Task: estimate the DD-RSH-CAM result for a neutral Rb vacancy in Rb2MgCdF6 in Fm-3m (supercell size: 30 atoms).
Answer: M_tot per cell 1 μ_B